When Ba2MnO3 (C2/c) is calculated with r2SCAN+rVV10 (remark: not the ground state), the maximum local spin moment is 3.815 Bohr magnetons. As measured, bulk NaNbO3 (Pbcm) has a band gap of 3.4 eV (photoconductivity). We ran PBE on the (10-11) surface of ilmenite-type NaNbO3 (R-3) (4.5 Å film) and found that its theoretical bandgap energy is 3.90 eV. We ran PBE on a (001) slab of NaCl-type lanthanum monoarsenide (15.5 Å film) and found that its work function Φ is 3.70 eV. We ran PBE on a (001) slab of B20-type rhodium monogermanide (9.7 Å film) (remark: doubtful: it includes the strain energy of another functional's geometry) and found that its surface energy γ is 1.02 J/m^2.